crystal & symmetry & theory & remark & E$_{f}$ [eV per atom] \\
\hline
monoclinic CrRu$_{2}$Pt$_{6}$ & C2/m, no. 12 & PBEsol & not the ground state & -0.01 \\
CaMnIrGe2 & I-4m2 & HSE06 & doubtful: it includes the strain energy of another functional's geometry & -0.53 \\